Simulation summary

We ran r²SCAN+rVV10 on the reaction H2S(g) → SH* + H* (dissociative adsorption) at two neighbouring rebonded atoms at a step's foot (bare Si and bare Si) on H-covered Si(001)-(2×1) with rebonded SB step edges, apart from the reacting sites (cell cross-section 4.73 nm² parallel to the surface) and found that its length of the new S-Si bond in the product is 2.16 Å and its length of the new H-Si bond in the product is 1.49 Å.